First-principles data

compound	space group	case	functional	remark	result
monoclinic Sc4TiN5	C2/m	spin-orbit: if heavy	isotropic Eliashberg theory in r2SCAN	-	superconducting Tc within the isotropic approximation to Eliashberg theory 0.0 K
tetragonal CdZnTe2	I-42d	-	r2SCAN+rVV10	-	LTC in the direction of easiest heat flow at room temperature from the phonon Boltzmann equation at the r2SCAN level 5.50 W/m-K
cubic Fe3Ni12Zn	Im-3m	-	GGA-PBEsol	-	smallest principal value of the phonon-limited resistivity tensor at room temperature 2.65 μΩ·cm; mean spin polarization of the phonon-limited electrical conductivity 90 %; magnitude of the mean phonon-limited current spin polarization 90 %; phonon-limited current spin polarization P, maximized over direction 90 %
orthorhombic BaCuSn2	Cmcm	-	r2SCAN+rVV10	-	density ρ 6.77 g/cm³; energy relative to competing phases 18 meV per atom; crystal binding energy relative to isolated atoms 3.85 eV atom⁻¹; electronic density of states at the Fermi level N(EF) 0.43 per eV per atom
Bi2S3	Pnma	-	HSE06+D3	-	magnetization M 0.00 μB per atom
ilmenite-type ZnTiO3	R-3	temperature: 300	Boltzmann equation in the hybrid HSE06	-	direction-averaged lattice thermal conductivity κ_lat at room temperature from the HSE06 phonon BTE 5.55 W/m-K; lowest directional lattice thermal conductivity at room temperature from the Boltzmann transport equation with HSE06 4.76 W/m-K; lattice thermal conductivity anisotropy ratio κ_max/κ_min at room temperature (BTE, HSE06) 1.25; average phonon linewidth as a percentage of frequency at room temperature from a BTE calculation at the HSE06 level 3.48 %; relative coherence contribution to the lattice thermal conductivity at room temperature (BTE, HSE06) 10.85 %
orthorhombic FeCoNi3	Cmcm	-	r²SCAN	-	site magnetic moment (max.) 3.07 μB; volume magnetization μ0M 1.49 T; Fermi-level spin polarization magnitude 56 %; energetic preference for ferromagnetism over the lowest-lying alternative ordering 38 meV per magnetic atom
rhombohedral NdBiO3	R3c	-	Boltzmann equation in r2SCAN	-	fraction of the phonon thermal conductivity carried by interband tunneling at room temperature (r2SCAN BTE) 11.25 %; max-to-min anisotropy ratio of the phonon thermal conductivity at room temperature from r²SCAN BTE calculations 1.24; lowest directional κL at room temperature (r2SCAN, phonon BTE) 2.67 W/m-K; mean phonon Γ/ω (r2SCAN, 300 K) 3.8 %; Tr(κL)/3 at room temperature from DFT (r2SCAN) and the Boltzmann transport equation 3.10 W/m-K
monoclinic HfZrO4 (HZO)	P21	(11-1) surface	r²SCAN	-	surface energy 1.41 J m⁻²
orthorhombic Sc5AsSe4	Immm	-	r²SCAN	-	G-modulus 49 GPa; elastic modulus (E) 125 GPa
Lu4Hf3O12	P-1	-	r²SCAN	-	mean atomic volume 12.6 Å³/atom
NiV3O8	P1	-	r2SCAN+U	-	mean atomic volume 11.4 Å³/atom
triclinic K2Te3O7	P-1	-	r²SCAN	-	ΔHf -1.36 eV atom⁻¹
orthorhombic Rb2CrO4 (rubidium chromate)	Pnma	-	HSE	-	birefringence at 193 nm from the HSE06 band structure 0.105; HSE06 refractive index at 193 nm 2.06
tetragonal Cd4O3Se	I-42m	-	r²SCAN	-	density ρ 6.42 g/cm³; energy relative to competing phases 114 meV per atom; crystal binding energy relative to isolated atoms 2.92 eV atom⁻¹
hexagonal Sc7P3	P63mc	-	r²SCAN	-	mean atomic volume 19.8 Å³/atom
delafossite LaCuO2	-	-	DD-r2SCANH with spin-orbit coupling	-	bandgap difference (lowest direct − fundamental, DD-r2SCANH) 0.03 eV
Zr2MoRu	Fm-3m	-	r²SCAN	-	ΔHf -0.29 eV atom⁻¹
monoclinic KSrBAs2O8 (22-1) surface	Cc	-	r²SCAN	may be polar	surface energy 0.74 J m⁻²
cubic Tb2V2O7	Fd-3m	-	r2SCAN+U	4f levels left out	computed Eg 0.45 eV
tetragonal Ba4In2Te2Se5	P4/mbm	-	Boltzmann equation in r2SCAN	-	fraction of the phonon thermal conductivity carried by interband tunneling at room temperature (r2SCAN BTE) 14.10 %; max-to-min anisotropy ratio of the phonon thermal conductivity at room temperature from r²SCAN BTE calculations 1.02; lowest directional κL at room temperature (r2SCAN, phonon BTE) 0.83 W/m-K; ⟨Γ/ω⟩ (phonon BTE, r2SCAN, 300 K) 2.18 %; Tr(κL)/3 at room temperature from DFT (r2SCAN) and the Boltzmann transport equation 0.84 W/m-K
rhombohedral Sc3AlO6	R-3	-	r2SCAN0	-	computed lowest direct bandgap 7.51 eV; density ρ 3.95 g/cm³; energy relative to competing phases 1 meV per atom
rhombohedral ScAl2CON	R-3m	-	HSE	-	ΔHf -1.72 eV atom⁻¹
monoclinic La2Rh2Zn	C2/c	-	anisotropic Eliashberg theory in r2SCAN	-	Tc (anisotropic Eliashberg, r2SCAN, any SOC correction included) 1.1 K